DFT results

Calculations on the gas-phase reaction Hf(NMe2)2(OiPr)2 → Hf(NMe2)2(OiPr) + OiPr with a collision-limit estimate on ωB97M-V//PBE0-D3(BJ) (remark: not checked against measurements) yield a log10(k∞,max/s⁻¹) at 200 °C of -36.7, a log10(k∞,max/s⁻¹) at 300 °C of -26.9 and a log10(k∞,max/s⁻¹) at 400 °C of -19.9.